Computed values

With ωB97X-D3(BJ), we obtain for gaseous Ru(CO)3(thf)⁻ (doublet, anion of: tricarbonyl(tetrahydrofuran)ruthenium) a highest Hirshfeld spin population on one carbonyl ligand of 0.14 and a Hirshfeld spin population on the tetrahydrofuran ligand of 0.05.

Calculations on gaseous Co(CO)2(NO)(PH3)⁺ (doublet, cation of: dicarbonyl(nitrosyl)(phosphine)cobalt) with ωB97X-D3(BJ) yield a highest Hirshfeld spin population on one carbonyl ligand of 0.02, a Hirshfeld spin population on the nitrosyl ligand of -0.77 and a Hirshfeld spin population on the PH₃ ligand of 0.04.

With ωB97X-D3(BJ), we obtain for gaseous Fe(CO)3(SMe2)⁺ (doublet, cation of: tricarbonyl(dimethyl sulfide)iron) (remark: a ground state's spin is unsure) a highest Hirshfeld spin population on one carbonyl ligand of -0.02 and a Hirshfeld spin population on the dimethyl sulfide ligand of -0.01.

Calculations on gaseous Ru(chd)(CO)3⁺ (doublet, cation of: tricarbonyl(1,3-cyclohexadiene)ruthenium) with ωB97X-D3(BJ) yield a highest Hirshfeld spin population on one carbonyl ligand of 0.07.